TiHg2O4 (#139) / PBE / average volume per atom: 13.1 Å³/atom
CdHgSe2 (P-4m2), +1% biaxial strain in the (001) plane / PBE / E_strain: 0.625 meV/atom / mean in-plane stress σ_∥ (positive = tensile): 0.354 GPa
AlBN2 (Pmma) / rev-vdW-DF2 / average volume per atom: 11.7 Å³/atom
Ba2Mn2Sb3Bi (I4mm), -3% biaxial strain in the (001) plane / PET-OMat-S (machine-learned potential) / E_strain: 9.660 meV/atom / mean in-plane stress σ_∥ (positive = tensile): -1.623 GPa
Mo2VCsO8 (#164), shear strain of +3% between the [11-20] and [0001] directions / PET-OMat-S (machine-learned potential) / E_strain: 0.735 meV/atom / shearing stress: 0.433 GPa
W3GeSi5 (Cm), +3% shear strain between [001] and [010] / PET-MAD-S 1.6 (machine-learned potential) / E_strain: 7.722 meV/atom / shearing stress: 6.155 GPa
HfSi (#65), starting from the Amm2 structure / LDA (remark: doubtful: it includes the strain energy of another functional's geometry) / enthalpy of formation: -0.51 eV atom⁻¹; vs measured: HfSi (Pnma): formation enthalpy -34 kcal/mol, or -0.737 eV/atom (298 K, listed as formation energy)
K2SnCl6 (P21/c) / SCAN (remark: doubtful: it includes the strain energy of another functional's geometry) / energy relative to the Fm-3m phase: -7.90 meV/atom
AlGa5N6 (#146), biaxially strained by -1.6% in the (0001) plane / r²SCAN+rVV10 / theoretical band-gap energy: 2.78 eV
MoCrW2O12 (#44), P = 8 GPa / PBEsol / unit cell dimension a: 7.295 angstrom / lattice constant b: 7.315 angstrom / c: 7.728 angstrom / crystal density: 5.699 g/cm³ / mean distance to the closest neighbouring atom: 1.764 angstrom / shortest Mo–neighbor distance in the first coordination shell: 1.740 angstrom
ZnMgTl2H6 (#225), biaxially strained by +2.4% in the (110) plane / PET-MAD-S 1.6 (machine-learned potential) / E_strain: 4.223 meV/atom / mean in-plane stress σ_∥ (positive = tensile): 2.156 GPa
Pb2SiO4 (#139) / r²SCAN / m_e*: 0.34 m_0
ordered Ga0.5Al0.5P (#160) / MACE-MPA-0 (machine-learned potential) / average volume per atom: 20.8 Å³/atom
B2 YMg / PBE / electronic density of states near the Fermi level (within about 0.2 eV): 1.281 states/eV per atom / ⟨v_F⟩: 3.075 10⁵ m/s / shear modulus (VRH average): 21.25 GPa / modulus of elasticity (Hill average): 54.50 GPa / C11: 52.97 GPa / C12: 36.20 GPa; vs measured: shear modulus 26.8 GPa (Voigt average from measured stiffnesses), C11 53.3 GPa, C12 36.4 GPa
ordered Zn0.25Cd0.75O (#215) / PBE / average volume per atom: 15.8 Å³/atom
InGa3Al2P6 (Pm) / SevenNet-l3i5 (machine-learned potential) / average volume per atom: 21.7 Å³/atom